Simulation summary

PET-MAD-S 1.6+D3(BJ) (machine-learned potential) run on InGa4P5 (space group R3m) finished: mean atomic volume = 21.0 Å3/atom